DFT results

WZ aluminium arsenide (+4.5% [0001]/[112̄0] shear strain) was studied in GW (G0W0@PBEsol), where its computed min. direct gap equals 2.429 eV. In the lab, unstrained AlAs (F-43m) shows a smallest direct gap of 3.02 eV.

YB3O6 (Ibam) (-1.2% biaxial strain in the (100) plane) was studied in HSE06@PBE, where its computed min. direct gap equals 7.372 eV.

Within PBE0@PBE, zinc-blende GeC (F-43m) (+2% biaxial strain in the (001) plane) is found to have a computed min. direct gap of 4.799 eV.

cubic RbGaO₂ (Fd3̄m) (5 GPa) was studied in HSE06@PBE, where its computed min. direct gap equals 4.613 eV.